First-principles data

| Compound | Symmetry | Functional | Result |
|---|---|---|---|
| Rb6Br2Cl3F | C2/m | r2SCAN+rVV10 | electric field gradient (EFG) Vzz at bromine nuclei 1.19 ×10²¹ V/m²; (Vxx − Vyy)/Vzz at the Br site 0.04; magnitude of the Br quadrupole coupling constant 8.88 MHz; highest-frequency Br NQR line 4.44 MHz; electric field gradient (EFG) Vzz at fluorine nuclei -0.55 ×10²¹ V/m²; (Vxx − Vyy)/Vzz at the F site 0.94 |
| FeBr3 (ferric bromide) | R-3 | r2SCAN+U+rVV10 | electric field gradient (EFG) Vzz at iron nuclei -0.21 ×10²¹ V/m²; (Vxx − Vyy)/Vzz at the Fe site 0.00; electric field gradient (EFG) Vzz at bromine nuclei -24.2 ×10²¹ V/m²; (Vxx − Vyy)/Vzz at the Br site 0.24; magnitude of the Br quadrupole coupling constant 181 MHz; highest-frequency Br NQR line 91.2 MHz |
| Sc2H3P3O9 | P63/m | r2SCAN | electric field gradient (EFG) Vzz at scandium nuclei -0.25 ×10²¹ V/m²; (Vxx − Vyy)/Vzz at the Sc site 0.00; magnitude of the Sc quadrupole coupling constant 1.32 MHz; highest-frequency Sc NQR line 0.283 MHz; electric field gradient (EFG) Vzz at hydrogen nuclei 1.76 ×10²¹ V/m²; (Vxx − Vyy)/Vzz at the H site 0.00 |
| Al2Cu4TiSc | I41/amd | r2SCAN | electric field gradient (EFG) Vzz at aluminum nuclei 0.08 ×10²¹ V/m²; (Vxx − Vyy)/Vzz at the Al site 0.84; magnitude of the Al quadrupole coupling constant 0.271 MHz; highest-frequency Al NQR line 0.074 MHz |
| Re3Gd2B6 | C2/c | r2SCAN | electric field gradient (EFG) Vzz at gadolinium nuclei -16.3 ×10²¹ V/m²; (Vxx − Vyy)/Vzz at the Gd site 0.88; magnitude of the Gd quadrupole coupling constant 500 MHz; highest-frequency Gd NQR line 280 MHz |
| PbCuF6 | P-1 | r2SCAN+U | electric field gradient (EFG) Vzz at lead nuclei -18.8 ×10²¹ V/m²; (Vxx − Vyy)/Vzz at the Pb site 0.11; electric field gradient (EFG) Vzz at copper nuclei -26.8 ×10²¹ V/m²; (Vxx − Vyy)/Vzz at the Cu site 0.02; magnitude of the Cu quadrupole coupling constant 142 MHz; highest-frequency Cu NQR line 71.2 MHz |
| Al2Zn4La3 | C2/m | r2SCAN | electric field gradient (EFG) Vzz at aluminum nuclei 1.88 ×10²¹ V/m²; (Vxx − Vyy)/Vzz at the Al site 0.52; magnitude of the Al quadrupole coupling constant 6.66 MHz; highest-frequency Al NQR line 1.91 MHz |
| Sn3Pt12Sc | P4/mmm | r2SCAN | electric field gradient (EFG) Vzz at scandium nuclei 0.09 ×10²¹ V/m²; (Vxx − Vyy)/Vzz at the Sc site 0.00; magnitude of the Sc quadrupole coupling constant 0.469 MHz; highest-frequency Sc NQR line 0.100 MHz |
| ordered LaCu2Ga1.5Al0.5 | P-4m2 | r2SCAN | electric field gradient (EFG) Vzz at lanthanum nuclei 5.97 ×10²¹ V/m²; (Vxx − Vyy)/Vzz at the La site 0.27; magnitude of the La quadrupole coupling constant 29.8 MHz; highest-frequency La NQR line 6.33 MHz; electric field gradient (EFG) Vzz at aluminum nuclei -1.63 ×10²¹ V/m²; (Vxx − Vyy)/Vzz at the Al site 0.00 |
| YCoSiN | P4/nmm | r2SCAN | electric field gradient (EFG) Vzz at silicon nuclei -0.85 ×10²¹ V/m²; (Vxx − Vyy)/Vzz at the Si site 0.00; electric field gradient (EFG) Vzz at nitrogen nuclei -1.54 ×10²¹ V/m²; (Vxx − Vyy)/Vzz at the N site 0.00; magnitude of the N quadrupole coupling constant 0.763 MHz; highest-frequency N NQR line 0.572 MHz |
| Zn2IrMg2 | C2/c | r2SCAN | electric field gradient (EFG) Vzz at magnesium nuclei 1.99 ×10²¹ V/m²; (Vxx − Vyy)/Vzz at the Mg site 0.83; magnitude of the Mg quadrupole coupling constant 9.57 MHz; highest-frequency Mg NQR line 2.60 MHz; electric field gradient (EFG) Vzz at zinc nuclei 6.54 ×10²¹ V/m²; (Vxx − Vyy)/Vzz at the Zn site 0.76 |
| HfTi3Bi3 | R-3 | r2SCAN | electric field gradient (EFG) Vzz at hafnium nuclei 14.4 ×10²¹ V/m²; (Vxx − Vyy)/Vzz at the Hf site 0.00; magnitude of the Hf quadrupole coupling constant 1175 MHz; highest-frequency Hf NQR line 252 MHz; electric field gradient (EFG) Vzz at titanium nuclei 3.79 ×10²¹ V/m²; (Vxx − Vyy)/Vzz at the Ti site 0.78 |
| ThTc2Si2 | I4/mmm | r2SCAN | electric field gradient (EFG) Vzz at thorium nuclei -56.1 ×10²¹ V/m²; (Vxx − Vyy)/Vzz at the Th site 0.00; magnitude of the Th quadrupole coupling constant 4222 MHz; highest-frequency Th NQR line 1267 MHz; electric field gradient (EFG) Vzz at technetium nuclei 9.21 ×10²¹ V/m²; (Vxx − Vyy)/Vzz at the Tc site 0.00 |
| SnNTe | P21/c | r2SCAN+rVV10 | electric field gradient (EFG) Vzz at tellurium nuclei -1.46 ×10²¹ V/m²; (Vxx − Vyy)/Vzz at the Te site 0.54 |
| Ga8Co4Y | I4/mmm | r2SCAN | electric field gradient (EFG) Vzz at yttrium nuclei 3.41 ×10²¹ V/m²; (Vxx − Vyy)/Vzz at the Y site 0.11; electric field gradient (EFG) Vzz at cobalt nuclei -5.46 ×10²¹ V/m²; (Vxx − Vyy)/Vzz at the Co site 0.74; magnitude of the Co quadrupole coupling constant 55.4 MHz; highest-frequency Co NQR line 11.2 MHz |
| La2Ir2In | Immm | r2SCAN | electric field gradient (EFG) Vzz at lanthanum nuclei -9.15 ×10²¹ V/m²; (Vxx − Vyy)/Vzz at the La site 0.79; magnitude of the La quadrupole coupling constant 45.6 MHz; highest-frequency La NQR line 9.11 MHz; electric field gradient (EFG) Vzz at indium nuclei 17.5 ×10²¹ V/m²; (Vxx − Vyy)/Vzz at the In site 0.43 |
| CuPdScSi2 | I-4m2 | r2SCAN | electric field gradient (EFG) Vzz at silicon nuclei 0.30 ×10²¹ V/m²; (Vxx − Vyy)/Vzz at the Si site 0.94 |
| Cu6AlO8Cl | R-3m | r2SCAN | electric field gradient (EFG) Vzz at aluminum nuclei 2.36 ×10²¹ V/m²; (Vxx − Vyy)/Vzz at the Al site 0.00; magnitude of the Al quadrupole coupling constant 8.38 MHz; highest-frequency Al NQR line 2.51 MHz; electric field gradient (EFG) Vzz at chlorine nuclei 0.60 ×10²¹ V/m²; (Vxx − Vyy)/Vzz at the Cl site 0.00 |
| C13H13Cl2NO | P21 | r2SCAN+rVV10 | electric field gradient (EFG) Vzz at oxygen nuclei -23.7 ×10²¹ V/m²; (Vxx − Vyy)/Vzz at the O site 0.86; magnitude of the O quadrupole coupling constant 14.6 MHz; highest-frequency O NQR line 3.96 MHz; electric field gradient (EFG) Vzz at nitrogen nuclei -13.4 ×10²¹ V/m²; (Vxx − Vyy)/Vzz at the N site 0.67 |
| ZnPtMg2Ba | I4mm | r2SCAN | electric field gradient (EFG) Vzz at barium nuclei 5.55 ×10²¹ V/m²; (Vxx − Vyy)/Vzz at the Ba site 0.00; magnitude of the Ba quadrupole coupling constant 31.7 MHz; highest-frequency Ba NQR line 15.8 MHz; electric field gradient (EFG) Vzz at magnesium nuclei -1.07 ×10²¹ V/m²; (Vxx − Vyy)/Vzz at the Mg site 0.55 |
| YSeI | Pmmn | r2SCAN+rVV10 | electric field gradient (EFG) Vzz at yttrium nuclei -0.75 ×10²¹ V/m²; (Vxx − Vyy)/Vzz at the Y site 0.47; electric field gradient (EFG) Vzz at selenium nuclei 1.64 ×10²¹ V/m²; (Vxx − Vyy)/Vzz at the Se site 0.31; electric field gradient (EFG) Vzz at iodine nuclei -13.4 ×10²¹ V/m²; (Vxx − Vyy)/Vzz at the I site 0.17 |
| tephroite (manganese(II) orthosilicate) | - | r2SCAN+U | electric field gradient (EFG) Vzz at silicon nuclei 1.62 ×10²¹ V/m²; (Vxx − Vyy)/Vzz at the Si site 0.98 |
| TaZr2Hf3N6 | C2/m | r2SCAN | electric field gradient (EFG) Vzz at zirconium nuclei -0.93 ×10²¹ V/m²; (Vxx − Vyy)/Vzz at the Zr site 0.31; magnitude of the Zr quadrupole coupling constant 3.95 MHz; highest-frequency Zr NQR line 1.16 MHz; electric field gradient (EFG) Vzz at tantalum nuclei -1.42 ×10²¹ V/m²; (Vxx − Vyy)/Vzz at the Ta site 0.03 |
| IrSrSbO6 | P-31c | r2SCAN | electric field gradient (EFG) Vzz at strontium nuclei -3.33 ×10²¹ V/m²; (Vxx − Vyy)/Vzz at the Sr site 0.00; magnitude of the Sr quadrupole coupling constant 24.5 MHz; highest-frequency Sr NQR line 4.09 MHz; electric field gradient (EFG) Vzz at antimony nuclei 6.51 ×10²¹ V/m²; (Vxx − Vyy)/Vzz at the Sb site 0.00 |
| TiMn2CdO6 | R3 | r2SCAN+U | electric field gradient (EFG) Vzz at cadmium nuclei 7.15 ×10²¹ V/m²; (Vxx − Vyy)/Vzz at the Cd site 0.00; electric field gradient (EFG) Vzz at titanium nuclei 2.93 ×10²¹ V/m²; (Vxx − Vyy)/Vzz at the Ti site 0.00; magnitude of the Ti quadrupole coupling constant 17.5 MHz; highest-frequency Ti NQR line 3.76 MHz |
| YS2 (yttrium disulfide) | Pnma | r2SCAN | electric field gradient (EFG) Vzz at yttrium nuclei -3.82 ×10²¹ V/m²; (Vxx − Vyy)/Vzz at the Y site 0.95 |
| ScKGeBr6 | P-31c | r2SCAN+rVV10 | electric field gradient (EFG) Vzz at bromine nuclei -14.4 ×10²¹ V/m²; (Vxx − Vyy)/Vzz at the Br site 0.45; magnitude of the Br quadrupole coupling constant 108 MHz; highest-frequency Br NQR line 55.7 MHz |
| Na5Hf2F13 | C2/m | r2SCAN | electric field gradient (EFG) Vzz at hafnium nuclei -8.86 ×10²¹ V/m²; (Vxx − Vyy)/Vzz at the Hf site 0.40; magnitude of the Hf quadrupole coupling constant 722 MHz; highest-frequency Hf NQR line 152 MHz |
| Rh4CaSb2 | P42/mnm | r2SCAN | electric field gradient (EFG) Vzz at antimony nuclei 8.24 ×10²¹ V/m²; (Vxx − Vyy)/Vzz at the Sb site 0.23; magnitude of the Sb quadrupole coupling constant 108 MHz; highest-frequency Sb NQR line 32.1 MHz |
| Ga5Ta2 | P4/mbm | r2SCAN | electric field gradient (EFG) Vzz at tantalum nuclei -27.4 ×10²¹ V/m²; (Vxx − Vyy)/Vzz at the Ta site 0.41; magnitude of the Ta quadrupole coupling constant 2097 MHz; highest-frequency Ta NQR line 442 MHz |
| PbAg2GeS4 | Ama2 | r2SCAN | electric field gradient (EFG) Vzz at silver nuclei 12.6 ×10²¹ V/m²; (Vxx − Vyy)/Vzz at the Ag site 0.98; electric field gradient (EFG) Vzz at lead nuclei -12.2 ×10²¹ V/m²; (Vxx − Vyy)/Vzz at the Pb site 0.60; electric field gradient (EFG) Vzz at germanium nuclei -1.53 ×10²¹ V/m²; (Vxx − Vyy)/Vzz at the Ge site 0.86 |
| C18H10FeN6Ni | Pnnm | r2SCAN+rVV10 | electric field gradient (EFG) Vzz at iron nuclei -2.32 ×10²¹ V/m²; (Vxx − Vyy)/Vzz at the Fe site 0.88; electric field gradient (EFG) Vzz at nickel nuclei -6.63 ×10²¹ V/m²; (Vxx − Vyy)/Vzz at the Ni site 0.05; magnitude of the Ni quadrupole coupling constant 26.0 MHz; highest-frequency Ni NQR line 13.0 MHz |